Computed values

Task: estimate the RPBE//r2SCAN+rVV10 result for the reaction BaI* + F* → Ba vacancy + BaFI(g) at a top Ba atom (originally bonded to 7 F) on BaF₂(111) (1.48 nm² cell) (remark: not checked against measurements).
Answer: ΔE_des of the etch product 4.06 eV

Q: What does HSE06-D3(BJ)//r2SCAN+rVV10 give for the reaction Al(NMe2)* + 2 F* → Al vacancy + AlF2(NMe2)(g) at a top Al atom (originally bonded to 2 O and 2 F) on amorphous Al₂O₃ with 7.2 F/nm² (1.11 nm² cell) (remark: not checked against measurements; one patch of a glass that a learned potential made; the surface is metastable, as it has a lower form)?
A: The ΔE_des of the etch product is 3.17 eV.